Simulation summary

1. α-cristobalite SiO2(101) with 4.9 single silanols per nm², band of the symmetric N-H stretch of NH2 bonded to Hf (one mode per cell) at the reacting site after the step O-HfBr3* + NH3 → O-HfBr2(NH2)* + HBr (earlier: HfBr4 binds at O-H and loses Br as HBr), 1.6 nm² cell: rev-vdW-DF2 (remark: not checked against measurements; the product may have lower forms) infrared intensity (per cell, field normal to the surface) 0.8 km/mol